Computed values

formula & case & theory & remark & result \\
\hline
CH$_{2}$NCH$_{2}$ adsorbed on the Mo/N-terminated (001) surface of β-Mo$_{2}$N & - & rev-vdW-DF2 & the program warned about an electronic state & net QTAIM charge on the adsorbate -0.93 e; ΔΦ$_{ads}$ at an area of 1.08 nm² per adsorbate -0.21 eV; upper end of the adsorbate's harmonic vibrational spectrum 3085 cm^-1 \\
HBr/β-Si$_{3}$N$_{4}$(0001) with 6.0 F nm⁻² and 6.0 NH nm⁻² & 0.67 intact molecules per nm² & r²SCAN+rVV10 & - & net atoms-in-molecules (Bader) charge on the adsorbate 0.03 e; adsorbate-induced shift of the vacuum level -0.11 eV \\
AlCl₂ adsorbed on the Al/Ir-terminated IrAl(110) surface & - & rev-vdW-DF2 & - & net QTAIM charge on the adsorbate 0.50 e; ΔΦ$_{ads}$ at an area of 1.02 nm² per adsorbate 0.48 eV; upper end of the adsorbate's harmonic vibrational spectrum 520 cm^-1 \\
CH$_{3}$C(O)CCHC(CCH)CH(C)CH$_{2}$* on Ru(10$\bar{1}$5) & - & rev-vdW-DF2 & - & net QTAIM charge on the adsorbate -1.95 e; ΔΦ$_{ads}$ at an area of 1.69 nm² per adsorbate -0.41 eV; upper end of the adsorbate's harmonic vibrational spectrum 3035 cm^-1 \\
SiH$_{2}$I$_{2}$ adsorbate on non-crystalline SiO$_{2}$ with an areal density of 4.1 Si-CH$_{3}$ groups per nm² & 0.69 intact molecules per nm² & r²SCAN+rVV10 & one small patch, and a learned potential made the glass & net atoms-in-molecules (Bader) charge on the adsorbate 0.03 e; adsorbate-induced shift of the vacuum level 0.18 eV \\
SiFI₂ adsorbed on the Si-terminated NiSi₂(111) surface & - & rev-vdW-DF2 & - & net QTAIM charge on the adsorbate -0.21 e; ΔΦ$_{ads}$ at an area of 1.15 nm² per adsorbate 0.19 eV; upper end of the adsorbate's harmonic vibrational spectrum 821 cm^-1 \\
SiMeCl3 adsorbed on bare Co(0001) & coverage 1.19 per nm², intact & r²SCAN+rVV10 & at best metastable, as a reacted form is lower in r2SCAN+rVV10 & net atoms-in-molecules (Bader) charge on the adsorbate -0.04 e; change in surface work function due to the adsorbate -0.72 eV; unsigned net spin moment of the adsorbate by Hirshfeld population analysis 0.05 μ_B \\
InEt3 adsorbed on bare Cu(111) & 0.67 intact molecules per nm² & r²SCAN+rVV10 & at best metastable, as a reacted form is lower in r2SCAN+rVV10 & net atoms-in-molecules (Bader) charge on the adsorbate -0.12 e; change in surface work function due to the adsorbate -0.27 eV \\
HF on TiN(111) covered by a full layer of F at the positions the next N atoms would take & 1.08 intact molecules per nm² & r²SCAN+rVV10 & an idealized termination & net atoms-in-molecules (Bader) charge on the adsorbate -0.01 e; change in surface work function due to the adsorbate 0.57 eV \\
BuNH2 adsorbed on bare α-MoO3(010) & 0.77 intact molecules per nm² & r²SCAN+rVV10 & - & net atoms-in-molecules (Bader) charge on the adsorbate 0.25 e; adsorbate-induced shift of the vacuum level -1.01 eV \\
EtI adsorbed on bare θ-TaN(0001), ending in Ta & 1.12 intact molecules per nm² & r²SCAN+rVV10 & the surface is metastable, as it has a lower form; at best metastable, as a reacted form is lower in r2SCAN+rVV10 & net atoms-in-molecules (Bader) charge on the adsorbate -0.28 e; change in surface work function due to the adsorbate -1.13 eV \\
NEt3 adsorbed on hydroxylated monoclinic ZrO2(-111), with 4.5 bridging OH per nm² & 0.75 intact molecules per nm² & r²SCAN+rVV10 & - & net atoms-in-molecules (Bader) charge on the adsorbate 0.03 e; adsorbate-induced shift of the vacuum level -0.46 eV \\
CO on Rh(111) with 6.0 preadsorbed N atoms per nm² & supercell area of 1.01 nm² & rev-vdW-DF2 & the layer has a lower arrangement that the search missed & net QTAIM charge on the adsorbate -0.07 e; ΔΦ (after minus before adsorption) 0.05 eV; upper end of the adsorbate's harmonic vibrational spectrum 2017 cm^-1 \\
ZnEt2 adsorbed on amorphous HfO2 with 6.7 F per nm² & 0.84 intact molecules per nm² & r²SCAN+rVV10 & one small patch, and a learned potential made the glass; the surface is metastable, as it has a lower form; a bond of the surface opens & net atoms-in-molecules (Bader) charge on the adsorbate 0.11 e; adsorbate-induced shift of the vacuum level -0.25 eV \\
HCHO on clean W(110) & 0.88 intact molecules per nm² & r²SCAN+rVV10 & - & net atoms-in-molecules (Bader) charge on the adsorbate -1.09 e; change in surface work function due to the adsorbate -0.28 eV \\
hydroxylated α-Al$_{2}$O$_{3}$(0001) (15.3 bridging OH per nm²) with adsorbed WCl$_{5}$ & 0.73 intact molecules per nm² & r²SCAN+rVV10 & at best metastable, as a reacted form is lower in r2SCAN+rVV10; a bond of the surface opens & net atoms-in-molecules (Bader) charge on the adsorbate -0.25 e; adsorbate-induced shift of the vacuum level 1.73 eV; unsigned net spin moment of the adsorbate by Hirshfeld population analysis 1.00 μ_B \\